crystal & case & method & remark & result \\
\hline
vitreous SiO$_2$ & reaction Si-O + HF → Si-F + H-O of one molecule with one Si-O bond, for the bond with the lowest-lying transition state identified & PBE0-D3(BJ) on r2SCAN+rVV10 geometries & barely checked against measurements; a learned potential made the glass; probably about 0.2 eV too low, to judge by coupled cluster on molecules & transition-state energy above the molecule's lowest state beside the bond 0.89 eV \\
Si(100)(2×1) with two F atoms per dimer (one on each Si) & etch step (*Si)2(*SiF)Si• + CH2F2(g) → (*Si)2(*SiF)SiF + CH2F(g) (the dangling bond taking F from CH2F2), lateral cell size: 1.18 nm² & HSE06-D3(BJ)//r2SCAN+rVV10 & this method missed its lab check on barriers; its electronic state is in doubt; semilocal DFT tends to lower or remove radicals' barriers & E(TS) − E(adsorbed reactants) 1.08 eV; E(TS) − E(separated reactants) 0.72 eV; ΔE‡_rev (adsorbed products → TS) 1.40 eV; effective barrier (largest energy rise from an earlier to a later state along the pathway, including desorption) 1.08 eV \\